Computed values

crystal  symmetry  case  method  result
Ti2N  P-3m1, #164  +3.6% [11-20]/[1-100] shear strain  HSE03  lowest optical phonon frequency at Γ (imaginary shown as negative) 200.7 cm-1
BaRh2Ga3  P6/mmm  -  GGA-PBEsol  lowest optical phonon frequency at Γ (imaginary shown as negative) 30.92 cm-1
Cu2AuIn2  P3m1, #156  -  GGA-PBEsol  lowest optical phonon frequency at Γ (imaginary shown as negative) 61.48 cm-1; basal-plane resistivity due to electron-phonon scattering at 300 K 6.774 μΩ-cm; c-axis ρ_e-ph at 300 K 11.18 μΩ-cm; electron-phonon coupling constant λ 0.309; electronic MFP λ_e (T = 300 K) 15.52 nm
InGa3PSb3  P3m1, #156  at the lattice parameters of InGa3PAs3  GGA-PBEsol  lowest optical phonon frequency at Γ (imaginary shown as negative) -32.94 cm-1
Au2HgSiS2Se2  Fmm2, #42  at the lattice parameters of Ag2HgSiS2Se2  r²SCAN  lowest optical phonon frequency at Γ (imaginary shown as negative) -41.41 cm-1
RbKTe  P4/nmm, #129  -  r²SCAN  lowest optical phonon frequency at Γ (imaginary shown as negative) 41.67 cm-1; direction-averaged lattice contribution to the thermal conductivity at 300 K 0.658 W/(m K); in-plane (⊥ c) lattice thermal conductivity at 300 K 0.699 W/(m K); c-axis component of the lattice thermal conductivity tensor at 300 K 0.576 W/(m K); mean phonon thermal conductivity κ_ph at 300 K, excluding phonon-isotope scattering 0.662 W/(m K)
NiAuIn4  P4/mmm, #123  -  PET-OMat-S (machine-learned potential)  lowest optical phonon frequency at Γ (imaginary shown as negative) 68.74 cm-1
SnC  P3m1, #156  -  GGA-PBEsol  lowest optical phonon frequency at Γ (imaginary shown as negative) 36.64 cm-1